We ran HSE06 on a near-interface V_Si decorated with H at the Si4O5N2–Si(001) interface (1.0 angstroms inside the silicon from interface 1) (remark: one site in one model; one charge is only metastable; the passivant doesn't stay bonded at the defect; the defect moves or rebonds away from this site; this method missed its lab check) and found that its transition level above valence band of Si (+2/+1) is -1.51 eV.
We ran r²SCAN ΔSCF on r²SCAN+rVV10 geometries on an S atom (in a molecule with no bond to the surface; bonded to 3 O and C) of intact adsorbed MeSO3H on amorphous HfO2 bearing 6.7 OH groups per square nanometer (adsorption density 0.84 nm⁻²) (remark: its lab check passed, but had no case like this; one small patch, and a learned potential made the glass; at best metastable, as a reacted form is lower) and found that its core-level S 2p3/2 binding energy (from the vacuum level of the adsorbate-free surface, calibrated to one measured line) is 173.29 eV.
When Re impurity in NbSi2 in P6_222, hexagonal (element-rich limits at μ_i = μ_i(pure element) or where a vacancy formation energy reaches zero, other compounds neglected) is calculated with PBEsol on r²SCAN geometries (remark: the same calculation in r2SCAN missed its lab check), the equilibrium activation energy of diffusion by Nb vacancies, from its most stable site (Nb-rich) is 8.80 eV and the equilibrium activation energy of diffusion by Nb vacancies, from its most stable site (Si-rich) is 6.82 eV.
We ran r²SCAN+rVV10 on pyridine adsorbed on chlorinated α-Al2O3(0001), with 5.1 terminal Cl and 5.1 bridging OH per nm² (coverage 0.73 per nm², reacted: C5H6N (with H from the surface, unbound)) (remark: not checked against measurements; other products may be lower) and found that its reactive adsorption energy from the gas (negative if exothermic) is -1.80 eV.
When N(CH3)2 transfer from adsorbed AlH(N(CH3)2) to the Al-terminated NiAl(100) surface (leaving adsorbed AlH) is calculated with rev-vdW-DF2, the Al-N distance in the transition state (breaking bond) is 2.90 Å, the magnitude of the transition state's imaginary frequency (rigid slab) is 132 cm-1, the net Bader charge on the adsorbate in the transition state is -1.24 e and the zero-point correction to the forward barrier is -0.07 eV.
When a wurtzite Al0.67Sc0.33N(0001) thin-film capacitor with its top and bottom Pt(111) electrodes shorted together (8 cation planes thick, ordered alloy with zigzag chains of the rarer cation, fcc Pt strained to fit the film, abrupt single-domain model, polarized from bottom to top, with one N vacancy in the layer of cation plane 3 from the bottom, one per 55 Å², neutral cell, planes counted from the interface that the polarization points away from) is calculated with r²SCAN+rVV10 (remark: not checked against measurements), the density of states at the Fermi level in cation plane 7 is 0.0086 per eV per cation and the density of states at the Fermi level in cation plane 8 is 0.017 per eV per cation.
When an O atom (bonded to 4 Zn; 3.96 Å from the defect) at interstitial H (charge +1; as a hydroxyl; nearest metals Zn at 2.4 Å, In at 2.6 Å, In at 2.7 Å, In at 2.7 Å and Zn at 3.0 Å) in amorphous In-Zn-O with In:Zn = 2:1 is calculated with HSE06 on r²SCAN geometries (remark: such values missed their lab check; a learned potential made the glass; includes a lasting rearrangement of the glass), the quadrupole coupling C_Q of ¹⁷O is 3.39 MHz.
We ran r²SCAN on HSE06 geometries on Hf on La's site next to a vacancy of O in hexagonal La2O3 in P-3m1 (charge 0, spin 1/2, on the O site with 4 La at a mean 2.39 Å, about Cs symmetry, nucleus: Hf with 4 O at 2.04 to 2.19 Å, part of the defect, 3.49 Å from the atom with the most spin) (remark: this charge is never the stable one) and found that its net spin on the atom (in its Voronoi cell) is 0.039 electrons.